PBE0 run on β-gallium oxide (C2/m, monoclinic), +2% [010] uniaxial strain, lateral dimensions fixed finished: theoretical direct band gap = 4.701 eV [expt.: unstrained Ga2O3 (β, C2/m): smallest direct gap = 4.9 eV (ARPES)]
DFT (r2SCAN) run on ordered Sn0.25Ge0.75 (Imm2, orthorhombic) finished: volume per atom = 25.8 Å³/atom
r2SCAN+rVV10 run on 2H-tungsten ditelluride, +1.6% [0001] uniaxial strain, lateral dimensions fixed finished: theoretical energy gap = 1.00 eV [expt.: WTe2 (1T', 6-layer polytype): band gap = 0.06 eV (quantum spin Hall monolayer on bilayer graphene/6H-SiC, ARPES)]
DFT (r2SCAN) run on RbCdIrBr4Cl2 (C2, monoclinic) finished: volume per atom = 33.0 Å³/atom